Q: What does PBEsol give for Cs2SrHgCl6 [Fm-3m]?
A: The lowest zone-center optical phonon frequency (negative if imaginary) is -40.82 cm-1, the orientationally averaged electronic relative permittivity εr,∞ is 3.155, the long-wavelength refractive index n∞ averaged over polarisation directions is 1.776 and the double refraction (ne − no) is 0.000.

Task: estimate the HSE06 result for Al3GaP2Sb2 [C2].
Answer: calculated bandgap energy 1.79 eV

Task: estimate the PBEsol result for ordered Ga0.2In0.8P0.4As0.6 [Imm2, #44] ((001)-plane biaxial strain: +1%).
Answer: volume per atom 26.1 Å³/atom

Task: estimate the SOGGA result for LuRuIrGa2 [I-4m2] (on the lattice of LaRuIrGa2).
Answer: calculated bandgap energy 0.00 eV